First-principles data

[vdW-DF3-opt2] In2NSb in R3m: electronic density of states near the Fermi level (within about 0.2 eV) = 0.415 states/eV per atom